Si(100)-(2×1):H with one H per dimer atom, etch step H2O2(g) → H2O (near the surface, with no covalent bond to it) + O (on the site's own Si and its neighbour Si), with the surface's Si-Si parted (the first reaction of H2O2 near the Si-O back bond of (*O)(*Si)(*SiH)SiH; O inserted in one of its back bonds), 1.18 nm² cell | r²SCAN+rVV10 | TS bond distance of the O–O bond cleaved in the reaction 1.71 Å | lower-bound value of the transition structure's imaginary frequency 350 1/cm
Si₀.₅Ge₀.₅(100)-(2×1) slab with every dimer atom bonded to a single H, etch step H2O2(g) → H2O (near the surface, with no covalent bond to it) + O (on its neighbour Si and a further Si), with the surface's Si-Si parted (the first reaction of H2O2 near the Ge-Si back bond of (*Si)2(*SiH)GeH), at a site where one Si atom starts bonded to Si at 2.35, Ge at 2.38, Ge at 2.40, Ge at 2.41 Å, 1.22 nm² cell | r²SCAN+rVV10 (remark: one random arrangement of the alloy) | O···O separation in the transition state, a bond that is broken 1.70 Å | lower bound for the TS imaginary mode (magnitude) 385 1/cm
bare Rh(111), reaction O2 → O* + O* (dissociative adsorption), 0.99 nm² cell | r²SCAN+rVV10 (remark: r2SCAN+rVV10's magnetism here may be an artefact) | d(O–O) at the TS (bond cleaved) 1.71 Å | lower bound on the imaginary mode frequency at the first-order saddle point 462 1/cm